MACE-MPA-0 (machine-learned potential) gives GeBi2Te4 (I-4m2) a lowest optical phonon at the zone centre (negative if imaginary) of -89.49 cm⁻¹.
PBEsol predicts that ordered Ta0.5Nb0.5N (P-6m2) has a lowest optical phonon at the zone centre (negative if imaginary) of 183.5 cm⁻¹.
MACE-MPA-0+D3(BJ) (machine-learned potential) predicts that Mg3Zn2Se5 (I4/mmm) has a lowest optical phonon at the zone centre (negative if imaginary) of 39.75 cm⁻¹.
PBE gives ordered Hf0.5Ti0.5N (P4/mmm) (uniaxially strained by -1.6% along [110]) a lowest optical phonon at the zone centre (negative if imaginary) of 198.9 cm⁻¹.
MACE-MPA-0 (machine-learned potential) predicts that LaSO (Cmce) (uniaxially strained by +1.5% along [100]) has a lowest optical phonon at the zone centre (negative if imaginary) of 103.4 cm⁻¹.
PET-OMat-S (machine-learned potential) gives IrCo (Pm) a lowest optical phonon at the zone centre (negative if imaginary) of 84.44 cm⁻¹.
MACE-MPA-0 (machine-learned potential) gives zinc-blende CdO (+2% equibiaxial strain in (110), other strain components zero) a lowest optical phonon at the zone centre (negative if imaginary) of 277.8 cm⁻¹.
r2SCAN gives beta-tin Ge (I4_1/amd) a lowest optical phonon at the zone centre (negative if imaginary) of 76.12 cm⁻¹.